{"formula": "HgInAlS4", "sg": "I-4", "xc": "r2SCAN+rVV10", "ρ [g cm⁻³]": 4.62, "signed distance to the hull of all other phases (positive above) [meV per atom]": 27, "cohesion energy [eV per atom]": 3.57}
{"formula": "Cu8Ti15GeO40", "sg": "P1", "xc": "DFT-HSE06", "ρ [g cm⁻³]": 4.79, "signed distance to the hull of all other phases (positive above) [meV per atom]": 61}
{"formula": "Mn2Si", "sg": "Pnma", "xc": "DFT-r2SCAN", "ρ [g cm⁻³]": 6.17, "signed distance to the hull of all other phases (positive above) [meV per atom]": 78, "cohesion energy [eV per atom]": 3.98, "density of states at the Fermi level [per eV per atom]": 0.44, "observed": "Mn2Si (phase not stated): density 6.2 g/cm³ (288 K)"}
{"formula": "In26AlP27", "sg": "F-43m", "xc": "r2SCAN+rVV10", "ρ [g cm⁻³]": 4.68, "signed distance to the hull of all other phases (positive above) [meV per atom]": 2, "cohesion energy [eV per atom]": 3.48}
{"formula": "CaPtSb", "sg": "F-43m", "xc": "r2SCAN+rVV10", "ρ [g cm⁻³]": 8.32, "cohesion energy [eV per atom]": 4.65, "density of states at the Fermi level [per eV per atom]": 0.666}
{"formula": "Ba2Zr2O5", "sg": "P4/mmm", "xc": "DFT-r2SCAN", "ρ [g cm⁻³]": 6.07, "signed distance to the hull of all other phases (positive above) [meV per atom]": 96, "cohesion energy [eV per atom]": 6.52, "density of states at the Fermi level [per eV per atom]": 0.06}
{"formula": "MgHgSe2", "sg": "Pmn2_1", "xc": "r2SCAN+rVV10", "ρ [g cm⁻³]": 5.79, "signed distance to the hull of all other phases (positive above) [meV per atom]": 35, "cohesion energy [eV per atom]": 2.82}
{"formula": "Sc2AsS", "sg": "R-3m", "xc": "DFT-r2SCAN", "ρ [g cm⁻³]": 4.27, "signed distance to the hull of all other phases (positive above) [meV per atom]": 6, "cohesion energy [eV per atom]": 5.34, "density of states at the Fermi level [per eV per atom]": 0.37}